Compound & Space group & System & Functional & Remark & Mean electron effective mass [electron masses] \\
\hline
CdSnGe$_2$O$_7$ & C2, No. 5 & +2% axial strain along [100] at fixed cross-section & DFT-PBEsol & - & 0.23 \\
Mg2GeSiN4 & Pc & +1.5% uniaxial strain along [010] & DFT-PBE & - & 0.29 \\
Tl2Y2S3O & Pm & - & MS2 & - & 0.64 \\
MgPb$_2$S$_2$Se & Imm2, No. 44 & +1.5% equibiaxial strain in (100), other strain components zero & DFT-PBE & - & 0.24 \\
YLuSi$_2$O$_7$ & C2/m, No. 12 & under biaxial strain of -1% in the (100) plane & DFT-r2SCAN & - & 0.50 \\
ordered PbHf$_{0.5}$Ti$_{0.5}$O$_3$ & P4/mmm, No. 123 & - & PBE+U & doubtful & 0.90 \\
AgBiCl$_4$ & - & freestanding sheet & DFT-PBE & doubtful & 0.66 \\
Ca$_2$TiMnO$_6$ & Fm$\bar{3}$m, No. 225 & - & PBEsol+U & not the ground state; doubtful & 0.43 \\
HTaO3 & R3c & - & DFT-PBE & - & 0.55 \\
Pb$_2$B$_2$O$_5$ & P$\bar{1}$, No. 2 & - & DFT-PBE & - & 0.68 \\
SiGe3C4 & P-43m & +2% uniaxial strain along [001], other dimensions held & AM05 & - & 0.39 \\
TiPtS$_4$ & P2/m, No. 10 & lattice parameters set to ZrPtS$_4$ values & PBE+D3(BJ) & doubtful: the gap is so narrow that the bands may be inverted & 1.35 \\
ordered SnS$_{1.5}$Se$_{0.5}$ & - & freestanding sheet & DFT (LDA) & doubtful: the gap is so narrow that the bands may be inverted & 0.36 \\
WMo3S4Te4 & Pm & +3% biaxial strain in the (001) plane, other dimensions held & DFT-PBE & - & 0.72 \\
Cs$_2$PbSnCl$_6$ & P4/mmm, No. 123 & - & DFT-PBE & - & 0.25 \\
CsGeI$_2$Br & P4/mmm, No. 123 & - & DFT-PBEsol & doubtful: the gap is so narrow that the bands may be inverted & 0.06 \\
ordered Mg$_{0.375}$Zn$_{0.625}$O & Pm, No. 6 & - & PW91 & - & 0.25 \\
KSc$_2$AgS$_4$ & P2/m, No. 10 & - & DFT-PBE & - & 0.70 \\
ordered W$_{0.5}$Mo$_{0.5}$Se$_2$ & P$\bar{6}$m2, No. 187 & - & DFT-PBE & - & 0.49 \\
GeS & - & sheet & revPBE & - & 0.32 \\
NbVS$_5$ & Pmn2$_1$, No. 31 & - & DFT-PBEsol & doubtful & 2.22 \\
SnGeSi$_{10}$ & Cm, No. 8 & - & DFT-PBEsol & doubtful: the gap is so narrow that the bands may be inverted & 0.27 \\
InGaAl2O6 & R3 & -1% biaxial strain in the (0001) plane & DFT-PBE & - & 0.29 \\
Al$_5$InWO$_{12}$ & P1, No. 1 & under biaxial strain of +1% in the (001) plane & DFT-PBE & - & 2.98 \\